Simulation summary

- clean W(110) compared with amorphous SiO2 with an OH density of 4.1 nm⁻², initial uptake of dichlorobis(cyclopentadienyl)hafnium after the inhibitor aniline (100 Pa; a layer with a one-molecule gap in each cell wherever it stays), precursor supplied at 10 Pa: transition-state theory on r²SCAN+rVV10 (no better than guessing on published processes) (remark: this method missed its lab check on sticking probabilities; first steps on ideal surfaces, not a film's selectivity; one patch of a glass that a learned potential made; the limits are for a further step that takes 1 s or no time; the reference surface relaxed to a lower form; the slab has a lower form; this approach missed its lab check on selectivity; uptake on SiO2 may be too low; uptake on W(110) may be too high) lower bound on the uptake rate on W(110) relative to that on SiO2 at 150 °C, as log10 0.0, lower bound on the uptake rate on W(110) relative to that on SiO2 at 350 °C, as log10 1.5, upper limit of log10(R_W(110)/R_SiO2) for uptake at 150 °C 2.0, upper limit of log10(R_W(110)/R_SiO2) for uptake at 350 °C 3.6